Simulation summary

With PBEsol ΔSCF on r²SCAN+rVV10 geometries, we obtain for a surface W atom (bonded to 10 W, and to N of the adsorbate; 0.1 Å above the adsorbate-free surface's top heavy atom) beside intact adsorbed SiMe3(NEt2) on pristine W(110) (adsorbed at a surface density of 0.88 × 10¹⁴ per cm²) (remark: its lab check passed, but had no case like this) an EB(W 4f7/2) (EF = 0, calibrated to one experimental line) of 31.30 eV and a ΔEB(W 4f7/2) relative to the substrate line of -0.10 eV.

With r²SCAN+rVV10, we obtain for the reaction O(surface) + H2S(g) → S(surface) + H2O(g) on initially bare rutile TiO2(110), after replacing 5.2 O per nm² by S (1.15 nm² cell) (remark: not checked against measurements; sensitive to the slab's thickness) an average ΔE of reaction over the coverage range from zero to the present coverage of 0.66 eV and an average ΔE of reaction over the coverage range from 3.5 per nm² to the present coverage of 0.75 eV.

With r2SCAN meta-GGA, we obtain for an O atom (bonded to 3 In and 1 Ga; 3.00 Å from the defect) at an O vacancy holding one H (charge +1; as H on metal; the missing O was bonded to 3 In; nearest metals In at 2.0 Å, In at 2.1 Å, In at 2.3 Å, Zn at 2.8 Å and Ga at 3.3 Å) in In-Ga-Zn oxide (amorphous, 3:1:1 metal atomic ratio) (remark: not checked against measurements; a learned potential made the glass; includes a lasting rearrangement of the glass; without the cell's charged background, about 0.2 eV higher per unit of positive charge; with the core hole its sign may differ) an initial-state chemical shift of the O 1s binding energy from its mean in the defect-free film of 0.22 eV and a change in the atom's initial-state O 1s binding energy on introducing the defect of -0.04 eV.

Calculations on AlN(10-10) (one OH per top Al, one H per top N) after HCl adsorption of 8.6 nm⁻² (0.93 nm² slab cell) with r²SCAN+rVV10 (remark: a rebuilt layer, which a real surface needn't reach; the starting surface has a lower form) yield a number of broken back bonds per cell of 17.

With optB88-vdW//rev-vdW-DF2, we obtain for NbCl5 adsorbed on Si-terminated NbSi2(10-12) precovered with 5.2 I per nm² (slab cell with a surface area of 1.53 nm²) (remark: the same calculation in rev-vdW-DF2 missed its lab check on clean surfaces; it may split as it lands; the clean surface was searched harder than the layer; it binds differently on the clean surface) an adsorption energy difference from the bare surface (positive if weaker) of 1.48 eV.

Calculations on an O atom (of a hydroxyl; neighbours Ga at 1.88 Å (which has 5 O), Ga at 1.88 Å (4 O); H at 0.971 Å; 0.97 Å from the defect) at interstitial H (charge +1; as a hydroxyl; nearest metals Ga at 2.4 Å, Ga at 2.5 Å, Ga at 2.7 Å, Ga at 2.7 Å and In at 3.5 Å) in amorphous oxide of In and Ga in the atomic ratio 1:5 with HSE06 on r²SCAN geometries (remark: such values missed their lab check; a learned potential made the glass; includes a lasting rearrangement of the glass) yield an electric quadrupole coupling constant C_Q of the O-17 nucleus of 7.42 MHz and a quadrupolar asymmetry parameter ηQ of 0.71.

Calculations on an O atom (bonded to 2 In, 1 Ga and 1 Zn; 2.64 Å from the defect) at interstitial H (charge +1; as a hydroxyl; nearest metals In at 2.7 Å, Zn at 2.9 Å, In at 3.0 Å, Zn at 3.0 Å and In at 3.0 Å) in amorphous In-Ga-Zn oxide (In:Ga:Zn = 2:2:1) with LAK on r²SCAN geometries (remark: such values missed their lab check; a learned potential made the glass; includes a lasting rearrangement of the glass; the sign means little, as η is near 1) yield an electric quadrupole coupling constant C_Q of the O-17 nucleus of 1.88 MHz.

Calculations on As on the N site neighboring a Ga vacancy defect in wurtzite GaN (charge -3, atom: Ga with 3 N at 1.97 to 1.98 Å and 1 As at 2.32 Å, 2.3 Å from the defect) with PBEsol ΔSCF on r²SCAN geometries (remark: such values missed their lab check, which had only other elements) yield a Ga 2p BE shift vs. pristine crystal of -1.46 eV.

With LAK on r²SCAN geometries, we obtain for a Zn atom (bonded to 5 O; 3.66 Å from the defect) at interstitial H (charge -1; as H on metal; nearest metals In at 1.8 Å, In at 2.1 Å, In at 2.8 Å, In at 3.1 Å and In at 3.2 Å) in amorphous oxide of In and Zn in the atomic ratio 5:1 (remark: such values missed their lab check; a learned potential made the glass; usually not the lowest form at this charge; the sign means little, as η is near 1) a ⁶⁷Zn quadrupolar coupling constant C_Q of 15.8 MHz.

With optB88-vdW//rev-vdW-DF2, we obtain for the reaction Al(CH3)2(Cp)* → Al(CH3)2* + (Cp)* on Al-terminated NiAl(100) (remark: the same calculation in rev-vdW-DF2 missed its lab check; an adsorbate's ring lies on the surface, and has nearly left its metal; no saddle was found on the path) an energy of the highest point on the proposed path relative to the adsorbed reactant of 0.19 eV.

Calculations on a Zn atom (bonded to 4 O at 1.92 to 2.02 Å; 4.3 Å from the defect's centre; 5.1 Å into the amorphous InGaZn4O7 from the interface) at N on O's site with added H (charge +3; spin moment 1 μB; 5.8 Å into the amorphous InGaZn4O7 from the interface) in a stack of non-crystalline Al2O3 layer over a non-crystalline InGaZn4O7 underlayer with PBEsol ΔSCF on HSE06 geometries (remark: atoms' shifts narrowly missed their lab check; one small model of the interface; the mean of any spin-split line; includes a wider rearrangement of the stack; atoms move off their sites) yield a Zn 2p binding energy shift relative to the average inside the defect-free amorphous InGaZn4O7 of 0.65 eV.

Calculations on one impact of a neutral 25 eV Ne atom on Si(100)-(2×1), with one F on each dimer atom (incident along the normal, aimed at a point 0.1 Å from the highest Si atom, on a line that passes 0.59 Å from F 1.5 Å above the top and 0.10 Å from Si at the top, slab at 0 K, depths below the host's highest atom, negative above it) with r²SCAN molecular dynamics (remark: one trajectory, not a mean) yield an E_kin of the slab at 200.4 fs of 7.53 eV and an E_kin of the slab at 407.8 fs of 5.98 eV.